First-principles data

cubic ordered In₀.₂₅Al₀.₇₅P [P4̄3m], Zr substituting for In, an ordered alloy by DD-RSH-CAM => distance from the Zr atom to its nearest neighbour, P (charge +1) 2.51 Å, displacement of the Zr atom from the lattice site (charge +1) 0.02 Å